formula & symmetry & case & method & HSE06 depth of the defect's deepest level from the nearer band edge [eV] & Si donor level below the conduction band minimum (HSE06) [eV] \\
\hline
Al2WO6 & P-31m & Si on Al's site & the study of a defect in HSE06 (with r²SCAN's lattice and size correction) & 0.63 & 0.63 \\